transition-state theory on r2SCAN+rVV10 predicts that the reaction Ru(EtCp)2 → C14H17Ru* + H* (by C-H scission; Ru(EtCp)2 = bis(ethylcyclopentadienyl)ruthenium) at a full inhibitor layer of (dimethylamino)trimethylsilane (bound by SiMe3(NMe2) → SiC5H14N* + ½ H2; 2.0 per nm²), less one molecule per cell, on bare W(110) surface (1.48 nm² supercell, gas pressure 10 Pa) (remark: not checked against measurements; other bonds change too; with estimated vibrations) has a log10 of the reverse rate constant in s⁻¹ (250 °C) of 3.5 and a log10 of the reaction probability per collision (250 °C) of 0.0. transition-state theory on optB88-vdW//r2SCAN+rVV10 gives the reaction MoCl5 → MoCl4* + Cl* at a full inhibitor layer of aniline (bound by aniline → C6H6N* + ½ H2; 4.5 per nm²), less one molecule per cell, on clean (100) surface of TiN (1.78 nm² supercell, gas pressure 10 Pa) (remark: not checked against measurements; from a constrained structure, not a true saddle; the top may be a constrained point on the way into the layer; with estimated vibrations) a log10 of the reverse rate constant in s⁻¹ (400 °C) of -8.6 and a log10 of the reaction probability per collision (400 °C) of 0.0. transition-state theory on rev-vdW-DF2//r2SCAN+rVV10 predicts that the reaction MoOCl4 → MoOCl3* + Cl* at a full inhibitor layer of acetylacetone (enol) (bound by Hacac → C5H7O2* + ½ H2; 3.3 per nm²) on bare Mo(110) (1.54 nm² cell, gas at 10 Pa) (remark: not checked against measurements; a product has no bond to the surface, and might desorb; an unconfirmed saddle; each molecule is taken to wait as the bound ion; with estimated vibrations) has a log10 of the reverse rate constant in s⁻¹ (400 °C) of 7.4. transition-state theory on rev-vdW-DF2//r2SCAN+rVV10 gives the reaction O-H* + SiHCl3 → O-SiHCl2* + HCl on amorphous Al2O3 with 7.2 OH per nm² (1.11 nm² cell, gas at 10 Pa) (remark: this method missed its lab check on sticking probabilities; one patch of a glass that a learned potential made; other bonds change too; the slab has a lower form) a log10 of the reverse rate constant in s⁻¹ (250 °C) of 5.5 and a log10 of the reaction probability per collision (250 °C) of -0.1. transition-state theory on r2SCAN+rVV10 predicts that the reaction O-H* + Hf(NEtMe)4 → O-Hf(NEtMe)3* + HNEtMe (Hf(NEtMe)4 = tetrakis(ethylmethylamido)hafnium) at a full inhibitor layer of acetylacetone (enol) (bound by Hacac + OH* → C5H7O2* + H2O; 3.3 per nm²) on a-HfO2 with an OH site density of 6.7 sites/nm² (1.19 nm² supercell, gas pressure 10 Pa) (remark: not checked against measurements; a surface atom is drawn up, over an unknown barrier; an unconfirmed saddle; one patch of a glass that a learned potential made; with estimated vibrations) has a log10 of the reverse rate constant in s⁻¹ (250 °C) of 5.6 and a log10 of the reaction probability per collision (250 °C) of -23.2. transition-state theory on r2SCAN+rVV10 gives the reaction TiCl4 → TiCl4* (between the inhibitors) at a full inhibitor layer of butanethiol (bound by BuSH → C4H9S* + ½ H2; 5.7 per nm²), less one molecule per cell, on bare Ru(0001) surface (1.57 nm² supercell, gas pressure 10 Pa) (remark: not checked against measurements; each molecule is taken to wait as the bound ion; from a constrained structure, not a true saddle; the inhibitors move aside, over an unknown barrier; the top may be a constrained point on the way into the layer; with estimated vibrations) a log10 of the reverse rate constant in s⁻¹ (250 °C) of -5.2 and a log10 of the reaction probability per collision (250 °C) of -2.5.